DFT results

According to HSE06, S_{O} in silver metaborate (I-42d) (1 out of 16) (remark: doubtful: it includes the strain energy of another functional's geometry) has a substitution energy of 1.87 eV.